{"formula": "intermetallic Ca₂CuAl₇", "sg": "P-4m2", "xc": "r²SCAN", "plasma frequency [eV]": 4.25, "rms Fermi velocity [×10⁵ m/s]": 8.13, "resistivity times mean free path [×10⁻¹⁶ Ω m²]": 23.2, "lowest plasma frequency [eV]": 1.71, "highest plasma frequency [eV]": 5.07, "resistivity times mean free path along best axis [×10⁻¹⁶ Ω m²]": 16.7}
{"formula": "FeNiB", "sg": "Pnma", "xc": "r²SCAN", "plasma frequency [eV]": 3.48, "rms Fermi velocity [×10⁵ m/s]": 3.34, "resistivity times mean free path [×10⁻¹⁶ Ω m²]": 18.3, "lowest plasma frequency [eV]": 2.85, "highest plasma frequency [eV]": 3.95, "resistivity times mean free path along best axis [×10⁻¹⁶ Ω m²]": 14.4}
{"formula": "intermetallic Am₂Pd₂Zn", "sg": "Immm", "xc": "r²SCAN", "plasma frequency [eV]": 3.89, "rms Fermi velocity [×10⁵ m/s]": 4.54, "resistivity times mean free path [×10⁻¹⁶ Ω m²]": 17.5, "lowest plasma frequency [eV]": 3.21, "highest plasma frequency [eV]": 4.60, "resistivity times mean free path along best axis [×10⁻¹⁶ Ω m²]": 13.8}
{"formula": "intermetallic Tm₂Cu₂In", "sg": "P4/mbm", "xc": "r²SCAN", "plasma frequency [eV]": 4.05, "rms Fermi velocity [×10⁵ m/s]": 4.01, "resistivity times mean free path [×10⁻¹⁶ Ω m²]": 13.2, "lowest plasma frequency [eV]": 3.23, "highest plasma frequency [eV]": 5.32, "resistivity times mean free path along best axis [×10⁻¹⁶ Ω m²]": 8.43}
{"formula": "strontium cobalt iridium boride (SrCoIrB₂)", "sg": "I-4m2", "xc": "r²SCAN", "plasma frequency [eV]": 2.10, "rms Fermi velocity [×10⁵ m/s]": 3.90, "resistivity times mean free path [×10⁻¹⁶ Ω m²]": 47.3, "lowest plasma frequency [eV]": 1.73, "highest plasma frequency [eV]": 2.26, "resistivity times mean free path along best axis [×10⁻¹⁶ Ω m²]": 41.1}
{"formula": "ordered Mg₂.₅Zn₂.₅Rh", "sg": "C2/m", "xc": "r²SCAN", "plasma frequency [eV]": 5.33, "rms Fermi velocity [×10⁵ m/s]": 6.80, "resistivity times mean free path [×10⁻¹⁶ Ω m²]": 12.8, "lowest plasma frequency [eV]": 3.41, "highest plasma frequency [eV]": 6.18, "resistivity times mean free path along best axis [×10⁻¹⁶ Ω m²]": 10.0}
{"formula": "intermetallic ScMg₃", "sg": "P6₃/mmc", "xc": "r²SCAN", "plasma frequency [eV]": 4.19, "rms Fermi velocity [×10⁵ m/s]": 3.97, "resistivity times mean free path [×10⁻¹⁶ Ω m²]": 12.6, "lowest plasma frequency [eV]": 4.05, "highest plasma frequency [eV]": 4.26, "resistivity times mean free path along best axis [×10⁻¹⁶ Ω m²]": 12.2}
{"formula": "nickel zinc boride (Ni₄ZnB)", "sg": "Immm", "xc": "r²SCAN", "plasma frequency [eV]": 3.52, "rms Fermi velocity [×10⁵ m/s]": 3.14, "resistivity times mean free path [×10⁻¹⁶ Ω m²]": 13.6, "lowest plasma frequency [eV]": 3.07, "highest plasma frequency [eV]": 3.97, "resistivity times mean free path along best axis [×10⁻¹⁶ Ω m²]": 11.0}
{"formula": "Sb₂Br₉", "sg": "P-3m1", "xc": "r2SCAN+rVV10", "plasma frequency [eV]": 1.57, "rms Fermi velocity [×10⁵ m/s]": 4.23, "resistivity times mean free path [×10⁻¹⁶ Ω m²]": 90.9, "lowest plasma frequency [eV]": 0.75, "highest plasma frequency [eV]": 1.85, "resistivity times mean free path along best axis [×10⁻¹⁶ Ω m²]": 66.2}
{"formula": "Sn₂SbTe₄", "sg": "Cmmm", "xc": "r2SCAN+rVV10", "plasma frequency [eV]": 3.22, "rms Fermi velocity [×10⁵ m/s]": 4.65, "resistivity times mean free path [×10⁻¹⁶ Ω m²]": 25.3, "lowest plasma frequency [eV]": 2.80, "highest plasma frequency [eV]": 3.71, "resistivity times mean free path along best axis [×10⁻¹⁶ Ω m²]": 19.5}
{"formula": "intermetallic HfSnBi", "sg": "P4/nmm", "xc": "r2SCAN+rVV10", "plasma frequency [eV]": 4.52, "rms Fermi velocity [×10⁵ m/s]": 6.77, "resistivity times mean free path [×10⁻¹⁶ Ω m²]": 17.4, "lowest plasma frequency [eV]": 2.91, "highest plasma frequency [eV]": 5.14, "resistivity times mean free path along best axis [×10⁻¹⁶ Ω m²]": 13.6}
{"formula": "Y2CuIn8", "sg": "P4/mmm", "xc": "r²SCAN", "plasma frequency [eV]": 4.85, "rms Fermi velocity [×10⁵ m/s]": 7.53, "resistivity times mean free path [×10⁻¹⁶ Ω m²]": 17.1, "lowest plasma frequency [eV]": 4.13, "highest plasma frequency [eV]": 5.17, "resistivity times mean free path along best axis [×10⁻¹⁶ Ω m²]": 15.6}
{"formula": "intermetallic Rh₃IrPt₂", "sg": "P4/mmm", "xc": "r²SCAN", "plasma frequency [eV]": 6.70, "rms Fermi velocity [×10⁵ m/s]": 4.66, "resistivity times mean free path [×10⁻¹⁶ Ω m²]": 5.56, "lowest plasma frequency [eV]": 4.89, "highest plasma frequency [eV]": 7.44, "resistivity times mean free path along best axis [×10⁻¹⁶ Ω m²]": 4.45}
{"formula": "Ti4Sn2BN", "sg": "P-3m1", "xc": "r²SCAN", "plasma frequency [eV]": 4.01, "rms Fermi velocity [×10⁵ m/s]": 4.75, "resistivity times mean free path [×10⁻¹⁶ Ω m²]": 15.7, "lowest plasma frequency [eV]": 2.60, "highest plasma frequency [eV]": 4.55, "resistivity times mean free path along best axis [×10⁻¹⁶ Ω m²]": 12.0}
{"formula": "praseodymium nickel boride (Pr₂Ni₅B₄)", "sg": "C2/m", "xc": "r²SCAN", "plasma frequency [eV]": 3.00, "rms Fermi velocity [×10⁵ m/s]": 3.07, "resistivity times mean free path [×10⁻¹⁶ Ω m²]": 18.3, "lowest plasma frequency [eV]": 2.18, "highest plasma frequency [eV]": 3.64, "resistivity times mean free path along best axis [×10⁻¹⁶ Ω m²]": 13.7}
{"formula": "RhInSn3", "sg": "C2/m", "xc": "r²SCAN", "plasma frequency [eV]": 4.34, "rms Fermi velocity [×10⁵ m/s]": 7.22, "resistivity times mean free path [×10⁻¹⁶ Ω m²]": 19.6, "lowest plasma frequency [eV]": 4.03, "highest plasma frequency [eV]": 4.53, "resistivity times mean free path along best axis [×10⁻¹⁶ Ω m²]": 17.9}
{"formula": "intermetallic Hf₆ZnIn₅", "sg": "Cmmm", "xc": "r²SCAN", "plasma frequency [eV]": 4.75, "rms Fermi velocity [×10⁵ m/s]": 5.47, "resistivity times mean free path [×10⁻¹⁶ Ω m²]": 12.6, "lowest plasma frequency [eV]": 3.68, "highest plasma frequency [eV]": 5.23, "resistivity times mean free path along best axis [×10⁻¹⁶ Ω m²]": 10.7}
{"formula": "cobalt vanadium sulfide (CoV₂S₄)", "sg": "C2/m", "xc": "r²SCAN", "plasma frequency [eV]": 0.64, "rms Fermi velocity [×10⁵ m/s]": 2.22, "resistivity times mean free path [×10⁻¹⁶ Ω m²]": 277, "lowest plasma frequency [eV]": 0.37, "highest plasma frequency [eV]": 0.97, "resistivity times mean free path along best axis [×10⁻¹⁶ Ω m²]": 132}
{"formula": "Mg2NiIrAs2", "sg": "Ibam", "xc": "r²SCAN", "plasma frequency [eV]": 2.74, "rms Fermi velocity [×10⁵ m/s]": 3.60, "resistivity times mean free path [×10⁻¹⁶ Ω m²]": 26.0, "lowest plasma frequency [eV]": 2.55, "highest plasma frequency [eV]": 2.84, "resistivity times mean free path along best axis [×10⁻¹⁶ Ω m²]": 22.1}
{"formula": "Sc2RhIn", "sg": "P4/mmm", "xc": "r²SCAN", "plasma frequency [eV]": 4.12, "rms Fermi velocity [×10⁵ m/s]": 4.46, "resistivity times mean free path [×10⁻¹⁶ Ω m²]": 14.4, "lowest plasma frequency [eV]": 4.11, "highest plasma frequency [eV]": 4.14, "resistivity times mean free path along best axis [×10⁻¹⁶ Ω m²]": 13.6}
{"formula": "intermetallic MgPd₆Al₈", "sg": "R-3", "xc": "r²SCAN", "plasma frequency [eV]": 5.26, "rms Fermi velocity [×10⁵ m/s]": 8.39, "resistivity times mean free path [×10⁻¹⁶ Ω m²]": 16.1, "lowest plasma frequency [eV]": 4.70, "highest plasma frequency [eV]": 5.52, "resistivity times mean free path along best axis [×10⁻¹⁶ Ω m²]": 15.2}
{"formula": "vanadium aluminum antimonide (V₁₂Al₃Sb)", "sg": "Pmmm", "xc": "r²SCAN", "plasma frequency [eV]": 1.94, "rms Fermi velocity [×10⁵ m/s]": 1.31, "resistivity times mean free path [×10⁻¹⁶ Ω m²]": 19.0, "lowest plasma frequency [eV]": 1.80, "highest plasma frequency [eV]": 2.04, "resistivity times mean free path along best axis [×10⁻¹⁶ Ω m²]": 17.7}
{"formula": "intermetallic Sc₄Ni₂Pd", "sg": "R-3m", "xc": "r²SCAN", "plasma frequency [eV]": 3.74, "rms Fermi velocity [×10⁵ m/s]": 3.63, "resistivity times mean free path [×10⁻¹⁶ Ω m²]": 13.5, "lowest plasma frequency [eV]": 3.74, "highest plasma frequency [eV]": 3.75, "resistivity times mean free path along best axis [×10⁻¹⁶ Ω m²]": 13.5}
{"formula": "intermetallic MoNi", "sg": "Cmcm", "xc": "r²SCAN", "plasma frequency [eV]": 5.73, "rms Fermi velocity [×10⁵ m/s]": 4.53, "resistivity times mean free path [×10⁻¹⁶ Ω m²]": 7.62, "lowest plasma frequency [eV]": 3.89, "highest plasma frequency [eV]": 6.80, "resistivity times mean free path along best axis [×10⁻¹⁶ Ω m²]": 5.56}